According to PET-OMAD-S (machine-learned potential), hexagonal Ta2NbN3 in P-62m has a volume of 11.3 Å³ per atom. At the PBEsol level, monoclinic Sn3GePb3 in Cm shows a volume of 35.3 Å³ per atom.